- NbSi2 [P6222], Au migration by the vacancy mechanism, on Nb's site, paired with a vacancy of Nb: r²SCAN Bader charge of Au (in the lowest state) -0.84 e, magnetic moment of Au (in the lowest state) 0 μB, relaxation volume (in the lowest state) -2.4 Å³, shortest Au-Si distance (in the lowest state) 2.59 Å, shortest Au-Nb distance (in the lowest state) 3.22 Å
- Ru [#194], (0001) cleavage with Au replacing Ru atoms at the fracture plane, 3.95 Au atoms/nm² (1 per 4 primitive in-plane cells), charge-neutral supercell, cleavage plane between atomic layers 2.13 Å apart, Au in the crystal prior to cleavage: r²SCAN Bader charge of Au -0.48 e, shortest Au-Ru distance 2.704 Å, expansion normal to the sheet 0.04 Å
- AlTi₂C [#194], substitutional Au on the C site: r²SCAN Bader charge of Au -2.42 e, magnetic moment of Au 0 μB, relaxation volume 23.1 Å³, shortest Au-Ti distance 2.32 Å, shortest Au-Al distance 2.70 Å
- V₂N [#162], Au diffusion by exchange with a vacancy, on the V sublattice, in a pair with one V vacancy: r²SCAN Bader charge of Au (in the lowest state) -0.98 e, magnetic moment of Au (in the lowest state) 0 μB, relaxation volume (in the lowest state) 3.2 Å³, shortest Au-N distance (in the lowest state) 2.45 Å, shortest Au-V distance (in the lowest state) 2.51 Å
- NbN [#187], substitutional Au on the Nb site: r²SCAN Bader charge of Au -0.05 e, magnetic moment of Au 0 μB, relaxation volume 3.2 Å³, shortest Au-N distance 2.43 Å, shortest Au-Nb distance 2.81 Å
- Au on Ti's site in amorphous Ru50Ti50, mean over sites: r²SCAN (remark: a learned potential made the glass) Bader charge of Au -1.02 e, Bader volume of Au 20.0 Å³, magnetic moment of Au 0 μB, distance from Au to its nearest atom 2.53 Å
- Au atom inserted into amorphous Ir₄₅Ta₅₅, largest interstitial voids as initial sites, relaxed, arithmetic mean over sites: r²SCAN (remark: a learned potential made the glass) Bader charge of Au (at the easiest hop's saddle) -0.98 e, Bader volume of Au (at the easiest hop's saddle) 19.6 Å³, magnetic moment of Au (at the easiest hop's saddle) 0 μB, distance from Au to its nearest atom (at the easiest hop's saddle) 2.55 Å
- rutile (TiO₂), substitutional Au on the Ti site, charge +1, atom: Au with 6 O at 1.98 to 2.00 Å, part of the defect: r²SCAN Bader charge of Au (ground state) 1.70 e
- Ni2Al3 [P-3m1], Au migration by the vacancy mechanism, on Al's site, paired with a vacancy of Al: r²SCAN (remark: in the lowest pair an atom of Ni has filled the Al vacancy and left its own site empty) Bader charge of Au (in the lowest state) -1.49 e, magnetic moment of Au (in the lowest state) 0 μB, relaxation volume (in the lowest state) -4.9 Å³, shortest Au-Al distance (in the lowest state) 2.60 Å, shortest Au-Ni distance (in the lowest state) 2.65 Å
- interstitial Au in organosilicate glass (SiCOH) with a methyl-to-Si ratio of 1, charge: 0, configurational average over supercells: r²SCAN (remark: the glass is a bond-switching model; a saddle is unconfirmed) Bader charge of Au (at the transition state of migration) -0.32 e, net spin moment (at the transition state of migration) 1 μB, distance from Au to its nearest atom (at the transition state of migration) 2.33 Å, strain energy of the glass (at the transition state of migration) 2.08 eV